rock-salt YSb (Fm-3m), at 4.5 GPa
functional: DFT (LDA)
density of states within about 0.2 eV of the Fermi level: 0.148 states/eV per atom

gallium yttrium oxide GaYO<sub>3</sub> (R-3c), in the unit cell of GaInO<sub>3</sub>
functional: DFT-r2SCAN
electron effective mass: 0.52 electron masses